compound	case	theory	remark	reverse activation energy from an intermediate [eV]
bare amorphous HfO2 surface	etch step (*Br)2(*O)2HfBr2 → the surface without it + HfBr4(g) (HfBr4 leaving; once the site has reacted with 4 HBr), 1.19 nm² supercell	RPBE//r²SCAN+rVV10	not checked against measurements; a lower path may exist; it's only for a move to another site; one patch of a glass that a learned potential made; the saddle may be that of another motion	1.15